First-principles data

unmodified WO3(001) in the monoclinic phase, ordered monolayer of the thiol C11H25NS (R-SH → RS* + H*, R = 11-aminoundecyl, H* on a surface anion) / rev-vdW-DF2 (remark: not checked against measurements; a small difference, which magnifies errors; at one density or more, protons moved, so the layer isn't quite the equation's product) / ΔE_rxn per additional molecule for a coverage change from 1.84 to 3.69 nm⁻² (exothermic if negative): -1.9 eV
Al(CH3)2 on Al-terminated D0₂₃-ZrAl3(110) / optB88-vdW//rev-vdW-DF2 (remark: the same calculation in rev-vdW-DF2 missed its lab check; some starts fell apart, so it may be short-lived) / formation energy referenced to solid Al and gas-phase CH4 and H2: 0.45 eV
In-Ga-Zn oxide (amorphous, 3:1:1 metal atomic ratio), O atom (bonded to 2 In and 2 Zn; 2.75 Å from the defect) at interstitial H (charge +1; as a hydroxyl; nearest metals In at 2.5 Å, Ga at 2.6 Å, In at 2.7 Å, In at 2.7 Å and In at 2.7 Å) / r2SCAN meta-GGA (remark: not checked against measurements; a learned potential made the glass; without the cell's charged background, about 0.2 eV higher per unit of positive charge; with the core hole its sign may differ) / initial-state O 1s binding energy relative to the average for oxygen in the defect-free film: -0.73 eV / initial-state ΔBE(O 1s) vs. the same atom without the defect: 0.16 eV
reaction MoH2* + H* → MoH* + H2* on Mo/Si-terminated tetragonal MoSi2(110) / harmonic transition-state theory on r2SCAN+rVV10//rev-vdW-DF2 (remark: the same calculation in rev-vdW-DF2 missed its lab check on barriers; the saddle has no imaginary mode on a rigid slab) / log10 k_fwd (s⁻¹ per site, unit coverages) at 200 °C: 5.0 / log10 k_fwd (s⁻¹ per site, unit coverages) at 300 °C: 6.2 / log10 k_fwd (s⁻¹ per site, unit coverages) at 400 °C: 7.1 / common logarithm of the rate constant of the back reaction in s⁻¹ per site, at 300 °C and unit coverages: 12.5
magnesium zinc selenide MgZn7Se8 (#216), interstitial gold, ordered structure, atoms exchanged with the bulk elements / HSE06 hybrid DFT (remark: a lower state may be missing; not checked against measurements) / formation energy for EF in the middle of the band gap: 1.99 eV / favoured charge state with the Fermi energy at the middle of the band gap: 1 e / energy of formation for net charge +1 with the electron chemical potential at the VBM: 0.74 eV / energy of formation for net charge 0 with the electron chemical potential at the VBM: 3.21 eV
layer-doped t-HfO2 (P42/nmc, La cation fraction 12.5%, adjacent cation planes parallel to the polar phase's ac plane filled in succession, charge compensated by vacancies on 3.12% of the O sublattice), unstrained Hf28La4O62 supercell / DFT (PBEsol) (remark: the same calculation in r2SCAN+rVV10 missed its lab check; the tetragonal cell is distorted, and is tetragonal only on average) / mean static dielectric constant at fixed strain: 30.8 / lowest principal static κ at fixed strain: 28.7 / middle principal static relative permittivity at fixed strain: 30.2 / maximum principal value of the clamped static dielectric tensor (constant strain): 33.4
Al (Fm-3m), Ar migration by the interstitial mechanism, at rest Ar takes a site of Al and pushes that atom out / r2SCAN+rVV10 on rescaled r2SCAN geometries (remark: not checked against measurements; the small cell strains the interstitial, raising its energy; the small cell strains the saddle, raising its energy; reaching this path from the most stable site may cost more) / migration energy for three-dimensional diffusion excluding zero-point energy: 0.69 eV / 3D diffusion barrier with r2SCAN zero-point correction: 0.67 eV
amorphous InGaZnO4 with 6.9 OH per nm², C atom (in C3H7AlO; bonded to H, O and 2 C) of the adsorbed product of the step O-H* + O-AlMe(OiPr)* → (O)2Al(OiPr)* + CH4 (earlier: AlMe2(OiPr) monomer binds at O-H and loses Me as CH4), coverage 0.86 per nm² / r2SCAN ΔSCF on r2SCAN+rVV10 geometries (remark: its lab check passed, but had no case like this; one small patch, and a learned potential made the glass; the surface is metastable, as it has a lower form; the product may have lower forms) / C 1s binding energy (referenced to the vacuum level of the adsorbate-free surface, calibrated to one measured line): 291.43 eV
migration of tin in the plane of the coincidence interface between Cu(111) and the N-terminated (111) face of TiN, 4:3 surface unit cells, twist angle 30°, in-plane strain in TiN of -2.4% and -2.4% / RPBE (remark: the same calculation in r2SCAN missed its lab check; an idealized interface) / diffusion barrier of the Sn_CuV_Cu pair along [-101]: 0.76 eV / diffusion barrier of the Sn_CuV_Cu pair along [1-21]: 0.76 eV
the reaction Co(iPr-amd)2(g) + 6 HCHO(g) → Co(s) + 6 C2H2(g) + 4 HCN(g) + 6 CO(g) + 15 H2(g), iPr-amd: N,N'-diisopropylacetamidinate / r2SCAN+rVV10//rev-vdW-DF2 (remark: this method missed its lab check, putting depositions too far uphill) / electronic energy of reaction: 29.99 eV / Gibbs reaction energy at 200 °C, all gases at 1 bar each: 9.91 eV / Gibbs reaction energy at 300 °C, all gases at 1 bar each: 6.53 eV / Gibbs reaction energy at 400 °C, all gases at 1 bar each: 3.12 eV
reaction Ru(tmm)(CO)3* → Ru(tmm)(CO)2* + CO* on Al-terminated RuAl(100) precovered with 16.1 H per nm², 1.61 nm² cell, tmm: trimethylenemethane / rev-vdW-DF2 / TS Ru···C distance (bond cleavage): 2.66 Å / abs(ν_imag) at the TS, rigid slab: 55 cm-1 / q_Bader(ads) at the TS: -2.98 e / change in forward activation energy on including zero-point energy: -0.10 eV
diamond-cubic Ge (Fd-3m), interstitial vanadium (V, which isn't a vacancy), at the measured lattice, charge +2, spin 3/2, about Td symmetry, nucleus: Ge with 4 Ge at 2.44 to 2.45 Å, 6.19 Å from the atom with the most spin, mean of 12 alike / DD-PBE0 on HSE06 geometries (remark: the isotropic part lacks core polarization) / isotropic ⁷³Ge hyperfine constant: -0.84 MHz / ⁷³Ge anisotropic hf coupling A_aniso (A∥ = A_iso + 2A_aniso): -0.03 MHz
Si vacancy near the interface of HfO2/SiO2 on Si0.75Ge0.25(001) strained in-plane to Si, 7.3 Å into the Si0.75Ge0.25 from interface 4, the lower (001) face of Si0.75Ge0.25 against SiO2, site bonded to 1 Ge + 3 Si / HSE06 hybrid DFT (remark: one site in one model; a nearby site is lower; a lower state of another sort isn't counted; includes a wider rearrangement of the stack; not converged with the cell's size; this method missed its lab check) / trap energy ET − EV for the 0/-1 transition, with respect to the Si0.75Ge0.25 valence band: 0.29 eV / E_CBM(Si0.75Ge0.25) − ε(0/-1): 0.62 eV / defect level (0/-1) above EV of a-HfO2: 3.76 eV / (0/-1) charge transition level below the CBM of amorphous HfO2: 1.79 eV / defect level (0/-1) above EV of a-SiO2: 4.33 eV / (0/-1) charge transition level below the CBM of amorphous SiO2: 3.14 eV
inward diffusion of P at the Si-terminated PtSi(011) surface, axes b < a < c, 1.3 P atoms/nm², from its most stable site on the surface to that up to 2.37 Å deep / RPBE on rescaled rev-vdW-DF2 geometries (remark: not checked against measurements; the saddle leads to a state with a displaced host atom) / zero-point-exclusive overall barrier height: 2.81 eV
(0001) surface of β-Si3N4 terminated by OH (6.0 nm⁻²) and NH (6.0 nm⁻²), etch step (*N)2(*NH)Si(OH) + HF(g) + NH3(g) → (*N)(*NH)SiF(OH) + *NH + NH3(g) (HF breaking the Si-N back bond (to *N), with NH3 as the proton's relay), 1.50 nm² slab model / rev-vdW-DF2//r2SCAN+rVV10 (remark: not checked against measurements; the surface is metastable, as it has a lower form) / energy of the separated products relative to the separated reactants: 0.07 eV / E(separated products) − E(separated reactants) at the best site found: -0.20 eV / reaction energy ΔEr (free reactants to adsorbed products, desorption excluded): -0.30 eV
amorphous In-Ga-Zn oxide (In:Ga:Zn = 2:1:3), Zn atom (bonded to 4 O; 3.63 Å from the defect) at an O vacancy (charge +2; the missing O was bonded to 2 In and 1 Zn; nearest metals In at 2.3 Å, In at 2.5 Å, Zn at 2.8 Å, Ga at 2.9 Å and Ga at 3.0 Å) / LAK on r2SCAN geometries (remark: such values missed their lab check; a learned potential made the glass) / ⁶⁷Zn quadrupolar coupling constant C_Q: 19.0 MHz
O diffusion along the Σ11 (332)[1-10] symmetric tilt grain boundary in bcc Mo / DFT (PBEsol) (remark: the same calculation in r2SCAN missed its lab check) / energy of O in the substitutional position above its ground-state configuration there: 1.66 eV / energy of O in the interstitial position above its ground-state configuration there: 0.00 eV
the reaction AlH3(N(CH3)3)* → AlH2(N(CH3)3)* + H* on Al/Ir-terminated IrAl(110) precovered with 15.6 Ir per nm², 1.02 nm² cell / RPBE//rev-vdW-DF2 / ETS relative to the gas-phase reactant: -2.86 eV
rutile SnO2, iridium dopant on a tin site, charge +2, spin 1/2, about D2h symmetry / DD-PBE0 on HSE06 geometries / spin population summed over all Ir atoms: 0.57 electrons / spin population summed over all O atoms: 0.43 electrons / spin population summed over all Sn atoms: 0.00 electrons
aqueous protolysis reaction [Au(C2H8N2)(H2O)2]³⁺ ⇄ [Au(C2H8N2)(OH)(H2O)]²⁺ + H⁺, ligand, in any protonation state: ethylenediamine / ωB97M-V/SMD//B3LYP-D4 with no outer waters and a literature proton hydration energy (remark: this method missed its lab check; the method's mean absolute error on like measurements is 4.1 log units) / −log Ka at 25 °C: -11.2 / standard Gibbs energy of reaction (ΔrG°) at 25 °C: -63.9 kJ mol⁻¹
gaseous trihydrido(trimethylamine)aluminium (AlH3(NMe3)), Al atom (bonded to 3 H and N), isolated molecular species / CCSD(T) with a fixed core hole on r2SCAN+rVV10 geometries (remark: its lab check passed, but lacked some of these elements) / Al 2p3/2 XPS peak shift in binding energy, referenced to Al with 3 bonded Cl neighbours in AlCl3 vapour: -4.11 eV
Si(111) surface with every top-layer atom capped by a single H, one impact of a neutral 25 eV Ar atom, perpendicular incidence, path 1.72 Å from H lying 1.5 Å above the top and 1.72 Å from Si lying at the top itself, slab temperature 0 K, depths referenced to the highest host atom, positive downward / r2SCAN molecular dynamics (remark: one trajectory, not a mean) / Ek(projectile) at t = 39.7 fs: 13.19 eV / Ek(projectile) at t = 47.6 fs: 12.29 eV / Ek(projectile) at t = 75.4 fs: 3.58 eV / Ek(projectile) at t = 205.8 fs: 0.80 eV / Ek(projectile) at t = 369.1 fs: 0.16 eV / Ek(projectile) at t = 532.1 fs: 0.08 eV
4H-SiC, defect pair of interstitial hydrogen and a vanadium dopant on a silicon site, 4H polytype, charge -2, spin 1, on the quasi-cubic site of Si, about Cs symmetry, nucleus: Si with 4 C at 1.83 to 1.93 Å and 1 H at 1.87 Å, 2.94 Å from the atom with the most spin, mean of 2 alike / r2SCAN on HSE06 geometries / spin-up minus spin-down electron count in the atom's Voronoi cell: 0.012 electrons
amorphous In-Ga oxide (In:Ga = 1:1), O atom (bonded to 3 Ga; 2.45 Å from the defect) at an O vacancy with one H 2.1 Å away (charge -1; as H on metal; the missing O was bonded to 1 In and 2 Ga; the metals nearest to the vacant site are Ga at 1.4 Å, In at 1.7 Å, Ga at 2.5 Å, Ga at 3.4 Å and Ga at 3.4 Å) / HSE06 on r2SCAN geometries (remark: such values missed their lab check; a learned potential made the glass; the structure isn't a minimum in HSE06; metals trap two of the electrons, and in HSE06 such forms are almost never as stable as charge +1) / ¹⁷O quadrupole coupling C_Q (eQV_zz/h): 5.43 MHz
cubic Y2O3 (Ia-3), Hf on Y's site next to a vacancy of O, charge -1, on the Y site with 6 O at 2.25 to 2.33 Å, atom: Y with 5 O at 2.26 to 2.33 Å, 2.3 Å from the defect / PBEsol ΔSCF on r2SCAN geometries (remark: such values missed their lab check, which had only other elements; less sure, as charge may have moved towards the hole) / Y 3d binding energy shift with respect to the corresponding site in the pristine bulk: -0.88 eV / Y 3d XPS chemical shift vs. the mean of all yttrium sites in the defect-free crystal: -0.81 eV
amorphous Ga-Zn mixed oxide with a molar Ga-to-Zn ratio of 1:1, O atom (bonded to 2 Ga and 1 Zn; 4.00 Å from the defect) at interstitial H (charge +1; as a hydroxyl; nearest metals Ga at 2.4 Å, Zn at 2.7 Å, Ga at 2.8 Å, Zn at 2.8 Å and Ga at 3.4 Å) / LAK on r2SCAN geometries (remark: such values missed their lab check; a learned potential made the glass) / ¹⁷O quadrupole coupling C_Q (eQV_zz/h): 5.17 MHz
rutile TiO2, rhenium dopant on a titanium site, total magnetization (μB): 1 for q = +2, 2 for q = +1, metastable minimum for q = +1 / DD-r2SCAN (remark: depends on the cell's size; the host also self-traps holes; such values missed their lab check) / vertical emission energy for radiative hole capture at charge state +1: 1.36 eV / Franck-Condon photoionization energy for hole release from charge +2: 3.02 eV
one Sc atom incorporated in the a-SiC:H network with 42% H, mean over the most stable site of each cell / r2SCAN meta-GGA (remark: not checked against measurements; the glass is a bond-switching model; charge or spin leaves the guest in some cells) / transition level ε(+1/0) measured from the VBM: 1.35 eV
*CH3 + *O → *CH2 + *OH on Rh(100) / RPBE//rev-vdW-DF2 (remark: not checked against measurements) / reaction energy with each species adsorbed separately: -0.21 eV
amorphous In-Ga mixed oxide with a molar In-to-Ga ratio of 1:2, O atom (bonded to 2 In and 1 Ga; 3.31 Å from the defect) at an O vacancy holding two H (charge +2; as one H on metal and a hydroxyl; the missing O was bonded to 3 Ga; nearest metals Ga at 2.0 Å, Ga at 2.1 Å, Ga at 2.3 Å, Ga at 2.8 Å and Ga at 3.1 Å) / LAK on r2SCAN geometries (remark: such values missed their lab check; a learned potential made the glass) / ¹⁷O quadrupole coupling C_Q (eQV_zz/h): 6.15 MHz
orthorhombic Sb2Se3 (#62), tantalum dopant on an antimony site, Wyckoff 4c, CN = 5 (Se), d_avg = 2.84 Å / DD-RSH-CAM (remark: spin-orbit coupling matters here, and is left out; less sure for a partly filled d or f shell) / transition level ε(+2/+1) measured from the VBM: 1.00 eV / transition level ε(+2/+1) measured down from the CBM: 0.37 eV
Ni-Al compound Ni2Al3 (#164), Cl bound to the Al vacancy, lowest inequivalent Al site, Cl nearest neighbours: 3 Al, 1 Ni, host Ni off its lattice sites / r2SCAN meta-GGA / Cl Bader charge: -0.85 e / volume of the Cl atom's Bader basin: 21.2 Å³